{"compound": "K4TlVMo2O12", "space_group": "P-1", "method": "DFT (r2SCAN)", "shear modulus [GPa]": 13, "Young's modulus of elasticity [GPa]": 33}
{"compound": "Ti4SiN3(10-10) surface", "space_group": "#194", "method": "DFT (r2SCAN)", "work function Φ [eV]": 3.22}
{"compound": "Al2BiSb", "space_group": "I-42d", "method": "r2SCAN+rVV10", "volumetric mass density [g/cm³]": 5.24, "E_compound − E_competing phases [meV/atom]": 14, "crystal binding energy relative to isolated atoms [eV atom⁻¹]": 3.31}
{"compound": "LaTaOF6", "space_group": "P21", "method": "hybrid DFT (HSE06)", "theoretical energy band gap [eV]": 6.73}
{"compound": "Na3(OH)Te", "space_group": "R3m", "system": "(12-32) surface", "method": "r2SCAN+rVV10", "γ_surf [J m⁻²]": 0.47}
{"compound": "CaPt(CN)4", "space_group": "#87", "method": "r2SCAN+rVV10", "theoretical energy band gap [eV]": 3.59}
{"compound": "TiV4MnRu2", "space_group": "P4/mmm", "method": "DFT (r2SCAN)", "volumetric mass density [g/cm³]": 7.81, "E_compound − E_competing phases [meV/atom]": 37, "crystal binding energy relative to isolated atoms [eV atom⁻¹]": 5.28, "electronic DOS g(E_F) [per eV per atom]": 0.47}
{"compound": "TlCoRhO4(001) surface", "space_group": "#62", "method": "DFT (r2SCAN)", "work function Φ [eV]": 4.76}
{"compound": "NiAs-type MgTe", "space_group": "P63/mmc", "system": "(10-11) surface", "method": "r2SCAN+rVV10", "γ_surf [J m⁻²]": 0.57}
{"compound": "InAl2As3", "space_group": "Pmn21", "method": "r2SCAN+rVV10", "shear modulus [GPa]": 38, "Young's modulus of elasticity [GPa]": 97}
{"compound": "LiZnGeVN4", "space_group": "#82", "method": "r2SCAN+rVV10", "volumetric mass density [g/cm³]": 4.74, "E_compound − E_competing phases [meV/atom]": 57, "crystal binding energy relative to isolated atoms [eV atom⁻¹]": 4.61}
{"compound": "Rb2GdYO4", "space_group": "P2/m", "method": "r2SCAN+rVV10", "bulk elastic modulus [GPa]": 89}
{"compound": "Ti9Mo6N14", "space_group": "#193", "system": "neutral missing N atom", "method": "DFT (r2SCAN)", "change in total supercell magnetisation on introducing a vacancy [Bohr magnetons]": 0.00}
{"compound": "La2Pd6Cu(111) surface", "space_group": "#225", "method": "RPBE", "adsorption energy of intact CO2 (RPBE) [eV]": -0.37}
{"compound": "CsLa2Ir2Si7", "space_group": "Cmcm", "method": "DFT (r2SCAN)", "theoretical energy band gap [eV]": 0.00}
{"compound": "ZnMo2O4", "space_group": "#15", "method": "DFT (r2SCAN)", "bulk elastic modulus [GPa]": 190}